Computed values

We ran PET-OMat-S+D3(BJ) (machine-learned potential) on ZnIn3SbTe4 in P1 and found that its volume is 33 Å³ per atom.

We ran PET-OMAD-S (machine-learned potential) on Sr3SnSe4 in Pm-3m and found that its volume is 29 Å³ per atom.

We ran r2SCAN0 on Cs2RbTlCl4 in I4/mmm (-2% [001] uniaxial strain) and found that its volume is 38 Å³ per atom.

We ran r2SCAN meta-GGA on Hf2TiRh in P4/mmm and found that its volume is 18 Å³ per atom.